Simulation summary

Calculations on C6H12N2PdS4 [P-1] with rev-vdW-DF2 (remark: doubtful) yield an electron effective mass m* of 5.13 m_0. With DFT-LDA, we obtain for Sr2AsBr [R-3m] an elastic stiffness c13 of 27.44 GPa, an elastic stiffness c33 of 48.08 GPa, an elastic stiffness c44 of 26.03 GPa, a Poisson's ratio ν_H in the Hill approximation of 0.259, a longitudinal sound velocity v_l (polycrystalline) of 3.861 km s⁻¹ and a transverse wave speed c_T in a polycrystalline solid of 2.202 km s⁻¹. Calculations on FePt5 [C2/m] ((100) biaxial strain, ε = +2%) with r2SCAN meta-GGA yield a calculated band gap of 0.00 eV. Calculations on In5BN5As [Cm] with r2SCAN meta-GGA yield a calculated density of 6.119 g cm⁻³, an average nearest-neighbour interatomic distance of 1.991 Å, an a of 18.39 Å, a unit cell dimension b of 3.597 Å, a c of 6.128 Å and a β angle of the conventional unit cell of 102.3 °. Calculations on Tm3PbB [Pm-3m] with PET-OMat-S (machine-learned potential) yield a V/N of 24.4 Å³/atom. With WC, we obtain for PbSnZnSe3 [I4mm] a calculated band gap of 0.00 eV. Calculations on Sr2CrTaO6 [P4/mcc] with r2SCAN meta-GGA (remark: not the ground state) yield a max. atomic spin moment m_s of 2.771 μB, a median optical transition energy E_med of 7.328 eV and an energy difference ΔE with respect to the I4/m ordered configuration of 34.71 meV atom⁻¹. With r2SCAN meta-GGA, we obtain for La2NiSnO6 [P4/mmm] (at 3 GPa) an a of 3.955 Å, a c of 8.024 Å, a calculated density of 7.292 g cm⁻³, an average nearest-neighbour interatomic distance of 2.113 Å, a minimum first-shell distance around La of 2.632 Å and a distance from lanthanum to the furthest atom in its first coordination sphere of 3.014 Å. With r2SCAN-L, we obtain for WCo2Zn [P4/mmm] a V/N of 12.3 Å³/atom. With rVV10, we obtain for TiMnFePt [F-43m] ((001) biaxial strain, ε = +0.75%) a m_L (most magnetic element) of 0.037 μB, a strain energy of 0.637 meV atom⁻¹ and a mean in-plane normal stress in the tension-positive convention of 1.035 GPa. With DFT (PBEsol), we obtain for MnCo4Pt [P2/m] (+3% [100] uniaxial strain) a DOS near E_F (about ±0.2 eV) of 0.962 states/eV per atom, a spin polarization near E_F of -42.56 %, a max. atomic spin moment m_s of 2.801 μB and a uniaxial stress (+ tensile, − compressive) of 8.880 GPa. With r2SCAN meta-GGA, we obtain for ilmenite zinc tin trioxide (+0.5% [0001] uniaxial strain) an electron effective mass m* of 0.22 m_0.